Calculated properties

| Crystal | Symmetry | Theory | Result |
|---|---|---|---|
| K2Cs2OIBr | I4mm, tetragonal | MACE-MPA-0 (machine-learned potential) | shear modulus (Hill average) 4.28 GPa; Young's modulus (Hill average) 11.38 GPa; elastic constant C11 24.73 GPa; elastic constant C12 9.07 GPa; elastic constant C13 4.12 GPa; elastic constant C33 18.76 GPa |
| CuPtMo5Nb | Pmm2, orthorhombic | PET-MAD-S 1.6 (machine-learned potential) | shear modulus (Hill average) 87.95 GPa; Young's modulus (Hill average) 230.3 GPa; Poisson's ratio (Hill average) 0.309; longitudinal speed of sound in a polycrystal 5.321 km/s; transverse speed of sound in a polycrystal 2.795 km/s; elastic Debye temperature 374.6 K |
| Mo2CuYO8 | P-1, triclinic | MACE-MPA-0 (machine-learned potential) | shear modulus (Hill average) 39.04 GPa; Young's modulus (Hill average) 100.3 GPa; Poisson's ratio (Hill average) 0.285; longitudinal speed of sound in a polycrystal 5.150 km/s; transverse speed of sound in a polycrystal 2.826 km/s; elastic Debye temperature 395.2 K |
| HgMgSeTe | P3m1, trigonal | PET-OMat-S (machine-learned potential) | shear modulus (Hill average) 13.24 GPa; Young's modulus (Hill average) 35.55 GPa; elastic constant C11 56.50 GPa; elastic constant C12 31.73 GPa; elastic constant C13 24.31 GPa; elastic constant C33 64.55 GPa |
| ScNbO4 | F-43m | DFT-PBEsol | shear modulus (Hill average) 11.93 GPa; Young's modulus (Hill average) 34.03 GPa; elastic constant C11 87.55 GPa; elastic constant C12 71.56 GPa; elastic constant C44 15.60 GPa |
| Sn2PtS3Se3 | P3m1, trigonal | rVV10 | shear modulus (Hill average) 21.10 GPa; Young's modulus (Hill average) 54.13 GPa; elastic constant C11 121.3 GPa; elastic constant C12 39.84 GPa; elastic constant C13 24.33 GPa; elastic constant C33 34.02 GPa |
| ScGe2NbO8 | I-4 | PET-MAD-S 1.6+D3(BJ) (machine-learned potential) | shear modulus (Hill average) 86.02 GPa; Young's modulus (Hill average) 228.2 GPa; elastic constant C11 431.7 GPa; elastic constant C12 175.5 GPa; elastic constant C13 126.2 GPa; elastic constant C33 297.7 GPa |
| Cd4HgS5 | I-4m2 | PET-OMat-S (machine-learned potential) | shear modulus (Hill average) 17.82 GPa; Young's modulus (Hill average) 48.03 GPa; elastic constant C11 82.28 GPa; elastic constant C12 29.90 GPa; elastic constant C13 45.76 GPa; elastic constant C33 65.70 GPa |